{"compound": "BaSrHf2O6", "space_group": "P4/mmm", "system": "at 12 GPa", "method": "GGA-PBE", "calculated smallest direct gap [eV]": 4.093}
{"compound": "wurtzite cadmium selenide", "method": "GGA-PBE", "calculated smallest direct gap [eV]": 0.518, "measured": "band gap 1.74 eV (α, 298 K)"}
{"compound": "cubic Cl6 Rb2 Sc1 Tl1", "space_group": "No. 225", "method": "r2SCAN+rVV10", "calculated smallest direct gap [eV]": 3.563}
{"compound": "cubic perovskite lead titanate", "system": "starting from the Pm-3m structure", "method": "r2SCAN meta-GGA", "calculated smallest direct gap [eV]": 1.927}